Computed values

optB88-vdW//rev-vdW-DF2 run on the reaction CHCHCH* → CHCHC* + H* on Si-terminated tetragonal WSi2(112) (remark: not checked against measurements) finished: reaction energy with each species adsorbed separately = -0.57 eV
rev-vdW-DF2 run on Al(CH3CH(CH2)CH3)(CH3)* → Al(CH3)* + CH3CH(CH2)CH3* on the Al-terminated γ-TiAl(110) surface (remark: this method puts whole depositions too far uphill) finished: reaction energy with each species adsorbed separately = -0.06 eV
HSE06-D3(BJ)//r2SCAN+rVV10 run on clean Si(001) 2×1, reaction SiHCl(g) → SiHCl* (addition to dangling bonds; the Si atom bridges the two sites) at neighbouring atoms of two dimers in one row (bare Si and bare Si), 2.36 nm² cell (remark: not checked against measurements; a state with two lone dangling bonds may have a lower, spin-polarized form) finished: reaction energy with the separated reactants as the zero of energy, to the product = -3.28 eV
r2SCAN+rVV10//rev-vdW-DF2 run on decomposition of adsorbed BHN(C(CH3)(NCH3))(CH3) to adsorbed N,N'-dimethylacetamidinate and adsorbed BH over Cu(111), Me-amd: N,N'-dimethylacetamidinate (remark: not checked against measurements) finished: reaction energy with each species adsorbed separately = 0.87 eV
rev-vdW-DF2 run on the reaction CH2C(O)CHCCH* → CH2CCHCCH* + O* on Mo(110) (remark: not checked against measurements) finished: reaction energy with each species adsorbed separately = -1.34 eV
rev-vdW-DF2 run on *C2H2 + *O → *CHC + *OH on Pt(111) (remark: not checked against measurements) finished: reaction energy with each species adsorbed separately = 0.69 eV
rev-vdW-DF2 run on CH3C(C)O* → CH3CO* + C* on Ni(111) (remark: not checked against measurements) finished: reaction energy with each species adsorbed separately = 0.48 eV
r2SCAN+rVV10 run on a-WO3 with 4.1 OH/nm² (W native oxide model), reaction O-H* + Ru(EtCp)2 → O-Ru(EtCp)* + EtCpH (Ru(EtCp)2 = bis(ethylcyclopentadienyl)ruthenium) at a full inhibitor layer of acetic acid (bound by AcOH + OH* → C2H3O2* + H2O; 3.4 per nm²), 1.46 nm² cell (remark: not checked against measurements; one patch of a glass that a learned potential made) finished: E(adsorbed products) − E(separated reactants) = 0.46 eV, reaction energy to the fully separated products, referenced to the separated reactants = 0.73 eV
optB88-vdW//rev-vdW-DF2 run on reaction IrO(MeCp)* → IrO* + (MeCp)* on Ir(111) (remark: this method puts whole depositions too far uphill) finished: reaction energy with each species adsorbed separately = -0.56 eV
optB88-vdW//r2SCAN+rVV10 run on amorphous Al2O3 with 7.2×10¹⁴ OH/cm², reaction O-H* + MoOCl4 → O-MoOCl3* + HCl, 1.11 nm² cell (remark: not checked against measurements; one patch of a glass that a learned potential made; the slab has a lower form) finished: energy of the separated products relative to the separated reactants, with surface annealing = -1.30 eV
r2SCAN+rVV10//rev-vdW-DF2 run on reaction Rh(cyclo[CH2CHCHCHCHCH])(MeCp)* → Rh(MeCp)* + cyclo[CH2CHCHCHCHCH]* on Rh(111) (remark: this method puts whole depositions too far uphill; the slab's lower magnetic state isn't used) finished: reaction energy with each species adsorbed separately = -0.38 eV
ωB97M-V//r2SCAN+rVV10 run on amorphous SiO2 with 4.1 OH per nm², reaction O-H* + Hf(MeCp)2Me(OMe) → O-Hf(MeCp)2Me* + MeOH (Hf(MeCp)2Me(OMe) = methoxo(methyl)bis(methylcyclopentadienyl)hafnium) at a full inhibitor layer of (dimethylamino)trimethylsilane (bound by SiMe3(NMe2) + H* → SiC3H9* + C2H7N; 2.8 per nm²), less one molecule per cell,, 1.45 nm² cell (remark: not checked against measurements; one patch of a glass that a learned potential made; the slab has a lower form) finished: E(adsorbed products) − E(separated reactants) = -0.74 eV